Compound & Space group & Method & Result \\
\hline
Nb$_4$MoO$_{13}$ & Pmm2, orthorhombic & DFT (r2SCAN) & cell volume per atom 14.0 Å³ per atom \\
Zr$_{12}$Ta$_5$C$_{16}$O$_2$ & P-3m1, trigonal & DFT (r2SCAN) & heat of formation -1.14 eV atom⁻¹ \\